Calculated properties

SiH2(NEt2)2 adsorbed on β-Si3N4(0001) with 6.0 F and 6.0 NH per nm², coverage 0.67 per nm², intact / rev-vdW-DF2//r2SCAN+rVV10 (remark: not checked against measurements) / energy of adsorption, negative when adsorption is favorable: -0.62 eV
monoclinic InGaZnO₄ in No. 10, point defect W_{Ga}, ordered-cation model, ground-state structure for each q / HSE06 (remark: the supercell may bias an open shell's anisotropy; not checked against measurements) / lowest principal value of the elastic dipole tensor for q = +1, EF = E_VBM (positive = expansive): 5.6 eV / intermediate principal double-force moment of the defect (elastic dipole, positive = expansive), charge +1, Fermi level at the top of the valence band: 6.3 eV / highest elastic dipole principal value for the defect with charge +1, Fermi level at the top of the valence band (expansion positive): 12.4 eV